Compound & Space group & Method & Mean interband ε″ (800–2500 nm) \\
\hline
Cu₅AgAu₄ & No. 123 & r²SCAN & 7.4 \\
Pd6ZnBi & P4/mmm & r²SCAN & 41 \\
La₃Ir₄Si₄ & No. 71 & r²SCAN & 34 \\
Ca₃Ir₃Zn & No. 63 & r²SCAN & 23 \\